First-principles data

LaTe2 (space group Pma2), (100) surface, 15.8 Å film
functional: MACE-MPA-0 (machine-learned potential)
remark: doubtful
specific surface energy: 0.56 J m-2

Hf4SeS7, sheet
functional: WC
remark: doubtful: it includes the strain energy of another functional's geometry
alloy formation energy referenced to the corresponding HfSe2 and HfS2 sheets: -0.134 meV/atom